| Crystal | Symmetry | Theory | Result |
|---|---|---|---|
| Cs2PbBr3F | No. 71 | r2SCAN+rVV10 | distance to the convex hull 63 meV/atom; E_coh 3.35 eV per atom; D_calc 4.63 g/cm³; heat of formation with spin-orbit effects included -1.875 eV per atom |
| La6Sn3N2 | No. 139 | r2SCAN | shear modulus G 28.6 GPa; Young's modulus (Y) 73.5 GPa; Poisson ratio (ν) 0.28; D_calc 6.13 g/cm³; inverse volume compressibility 56.5 GPa; universal anisotropy 0.51 |
| Hf3ZnIn2 | No. 123 | r2SCAN | size of the In NMR quadrupolar coupling C_Q 252 MHz; highest pure quadrupole resonance frequency of indium 42.0 MHz |
| ZrTi6Ge4 | No. 166 | r2SCAN | site-projected magnetic moment of Zr -0.07 μ_B; site-projected magnetic moment of Ti 0.47 μ_B |